VIr2RuO8 [Cmm2], lattice fixed to that of RuIr2NbO8
functional: PBEsol
net moment: 0.05 μB per atom